Calculated properties

crystal, symmetry, method, remark, m_e* [mₑ]
GaAl2B2As5, R3m, r2SCAN meta-GGA, -, 0.13
BaSrMgP2, Cmc21, r2SCAN meta-GGA, -, 0.39
Zn4SeTe3, I-42m, r2SCAN meta-GGA, -, 0.12
BiSbS2Te, Cm, r2SCAN+D3(BJ), -, 0.43
Mg2CuGaSe4, I-42m, DFT-LDA, -, 0.12
ordered Cs0.5Rb1.5Te0.5Se0.5, I2_12_12_1, PBEsol+D3(BJ), -, 0.30
Ga2Al2As3Bi, Fmm2, DFT (PBEsol), doubtful: the gap is so narrow that the bands may be inverted, 0.03
ordered ZnS0.4Se0.4Te0.2, R3m, HSE12+SOC, -, 0.17
ordered AlP0.25As0.25Sb0.5, Amm2, mBJ, -, 0.25
Pb2CdO2I2, C2/m, DFT-LDA, doubtful, 0.39
Zn3BiClI2, Pm, HSE06 hybrid DFT, -, 0.14
LiZn2ScO4, I-42m, HSE06 hybrid DFT, -, 0.41